Calculated properties

We ran RPBE on a single Cu adatom on Cu(100) at +3% biaxial strain (remark: the same calculation in r2SCAN+rVV10 missed its lab check on metal adatoms) and found that its adsorption energy from the free atom (negative if bound) is -2.551 eV.
When a single Hf atom adsorbed on Ru(0001) is calculated with DFT-PBEsol (remark: the same calculation in r2SCAN+rVV10 missed its lab check on metal adatoms), the adsorption energy from the free atom (negative if bound) is -7.851 eV.
When an isolated Mo adatom on a monolayer of Nb grown pseudomorphically on Mo(110) is calculated with RPBE (remark: the same calculation in r2SCAN+rVV10 missed its lab check on metal adatoms; the added element's arrangement is assumed), the adsorption energy from the free atom (negative if bound) is -3.844 eV.